{"formula": "Sr4Cu2O7", "sg": "P21/c", "xc": "r2SCAN+U+rVV10", "heat of formation [eV per atom]": -2.2}
{"formula": "NdGaC", "sg": "C2/m", "xc": "r2SCAN meta-GGA", "heat of formation [eV per atom]": -0.6}
{"formula": "SrLaCuSi3", "sg": "Fmmm, no. 69", "xc": "r2SCAN meta-GGA", "heat of formation [eV per atom]": -0.7}
{"formula": "FeGaAl", "sg": "I4mm, no. 107", "xc": "r2SCAN meta-GGA", "heat of formation [eV per atom]": -0.1}